First-principles data

According to LAK, Mn3Co (Pm-3m) (remark: doubtful: a missing or small moment may come from starting with too little spin, or none) has an E_f of 1.00 eV per atom.
At the MACE-MPA-0 (machine-learned potential) level, Pb4Zn2S3Se3 (P3m1) shows an E_f of -0.47 eV per atom.
According to WC, Ga3AlP3Sb (Amm2) (remark: doubtful: it includes the strain energy of another functional's geometry) has an E_f of -0.32 eV per atom.
At the SevenNet-0 (machine-learned potential) level, HfZr2WN4 (Pmm2) shows an E_f of -1.27 eV per atom.
According to r2SCAN+rVV10, TlGaSSe (C2/m) has an E_f of -0.42 eV per atom.
According to HSE06 hybrid DFT, TiTa3Si2 (Fmm2) has an E_f of -0.71 eV per atom.
At the SevenNet-0 (machine-learned potential) level, V3NbN4 (Pmm2) shows an E_f of -0.95 eV per atom.
According to LAK, GaAl3AsP2Sb (Amm2) (remark: doubtful: the cell isn't fully relaxed) has an E_f of -0.48 eV per atom.
According to GGA-PBEsol, HfZr2Al (I4/mmm) has an E_f of -0.26 eV per atom.
According to r2SCAN+SOC, Li2La4Pd3Pt3 (I4/mmm) (remark: doubtful: it includes the strain energy of another functional's geometry) has an E_f of -0.79 eV per atom.
According to SevenNet-l3i5 (machine-learned potential), Ca2Ta2O7 (Fd-3m) has an E_f of -3.04 eV per atom.
According to DFT-LDA, Rh3Ga (Pm-3m) has an E_f of -0.26 eV per atom.
According to r2SCAN meta-GGA, BaMgB2O5 (C2) has an E_f of -2.91 eV per atom.
According to MACE-MPA-0 (machine-learned potential), BeZn2CdTe4 (P-42m) has an E_f of -0.43 eV per atom.
At the GGA-PBEsol level, GaTaO4 (Cmmm) shows an E_f of -2.50 eV per atom.
At the SevenNet-0 (machine-learned potential) level, NaLi2Sb (Amm2) shows an E_f of -0.48 eV per atom.
According to PET-OMAD-S (machine-learned potential), Ba2IrCu (R3m) has an E_f of -0.06 eV per atom.
At the rSCAN level, Ti6Si2As (P-62m) (remark: doubtful: it includes the strain energy of another functional's geometry) shows an E_f of -0.81 eV per atom.
According to r2SCAN meta-GGA, CdAl4As4S (R3m) has an E_f of -0.68 eV per atom.
At the GGA-PBEsol level, InAl4P5 (Cm) shows an E_f of -0.50 eV per atom.
According to r2SCAN meta-GGA, TaNbPt2 (C2/m) has an E_f of -0.68 eV per atom.
According to GGA-PBEsol, AuAg2Sn (P3m1) has an E_f of 0.06 eV per atom.
According to GGA-PBEsol, BaTaN3 (Cmcm) has an E_f of -0.86 eV per atom.
According to WC, HfTiSi (I4/mmm) (remark: doubtful: it includes the strain energy of another functional's geometry) has an E_f of -0.76 eV per atom.
At the PET-OMAD-S (machine-learned potential) level, WTiSiGe (Pmm2) shows an E_f of -0.27 eV per atom.
According to GGA-PBEsol, Li2CuAs (P63/mmc) has an E_f of -0.52 eV per atom.
According to r2SCAN meta-GGA, Si5CGe4 (I-4m2) has an E_f of 0.20 eV per atom.
According to RPA@r2SCAN, MgZnHfTiN4 (P2/m) has an E_f of -1.21 eV per atom.
At the GGA-PBEsol level, TaNbWMo (P4mm) shows an E_f of -0.12 eV per atom.
According to PET-MAD-S 1.6 (machine-learned potential), AuAlSeTe (I212121) has an E_f of -0.45 eV per atom.
According to optB86b-vdW, VTaO4 (I41md) (remark: doubtful: it includes the strain energy of another functional's geometry) has an E_f of -2.82 eV per atom.
According to r2SCAN meta-GGA, Cu2IrZn (P4/mmm) has an E_f of -0.10 eV per atom.